DFT results

MACE-MPA-0 (machine-learned potential) run on C15 TiCo2 in Fd-3m finished: heat of formation = -0.31 eV per atom
DFT (PBE) run on zinc(II) oxide (ZnO) finished: ρ = 5.444 g/cm^3, average nearest-neighbour interatomic distance = 2.003 Å, lattice parameter a = 3.287 Å, unit-cell parameter c = 5.306 Å, shortest Zn–X distance (X any atom) = 2.003 Å; vs experiment: density = 5606 kg/m³ (hexagonal, 293 K), a = 3.25, c = 5.21 Å (wurtzite, 300 K)
vdW-DF-cx run on Cu2CN2 in I4/mmm, -2.25% biaxial strain in the (100) plane, other dimensions held (remark: without LO-TO splitting) finished: highest Γ-point phonon frequency = 1995 cm^-1
PET-OMat-S (machine-learned potential) run on HfSi2O6 in C222 finished: V/N = 17.2 Å³/atom